First-principles data

LiAg2 [P-3m1], (0001)-oriented surface, 6.8 Å film by rSCAN (remark: doubtful: it includes the strain energy of another functional's geometry) → specific surface energy 0.73 J/m^2
rock-salt sodium bromide [Fm-3m], (001)-oriented surface, 6.0 Å film by PET-OMat-S (machine-learned potential) → specific surface energy 0.11 J/m^2; vs observed: surface energy 0.178 J/m² ((001) face, extrapolated to 0 K, cleavage or contact angle)
MgNi2P [Pnma], (100)-oriented surface, 9.6 Å film by DFT (PBEsol) → specific surface energy 1.64 J/m^2
LaY [P-6m2], (11-20)-oriented surface, 10.7 Å film by SevenNet-0 (machine-learned potential) → specific surface energy 0.51 J/m^2
YVAs4 [Pmn21], (100)-oriented surface, 7.1 Å film by DFT-LDA → specific surface energy 1.04 J/m^2
Al2NP [P3m1], (11-20)-oriented surface, 3.5 Å film by DFT (PBE) → specific surface energy 0.34 J/m^2
WMoC2 [Imm2], (100) surface, 8.8 Å film by PET-OMAD-S (machine-learned potential) → specific surface energy 3.82 J/m^2
ordered Ge0.5Si0.5O2 [Pmn21], (100)-oriented surface, 4.2 Å film by DFT (PBEsol) → specific surface energy 2.39 J/m^2
hexagonal tungsten silicide, (0001)-oriented surface, 4.4 Å film by SevenNet-0 (machine-learned potential) → specific surface energy 1.35 J/m^2
Ga3As2Sb [Imm2], (010)-oriented surface, 18.6 Å film by r2SCAN meta-GGA (remark: doubtful: it includes the strain energy of another functional's geometry) → specific surface energy 0.72 J/m^2
Cu3Al [P21/m], (010)-oriented surface, 8.1 Å film by PBE+D3 (remark: doubtful: it includes the strain energy of another functional's geometry) → specific surface energy 2.16 J/m^2
PtCuSn2 [P-3m1], (10-10)-oriented surface, 14.2 Å film by DFT (PBEsol) (remark: doubtful: it includes the strain energy of another functional's geometry) → specific surface energy 1.04 J/m^2